LDA predicts that Ga4TeSe2S (space group P3m1) has a mean electron mass of 0.09 electron masses.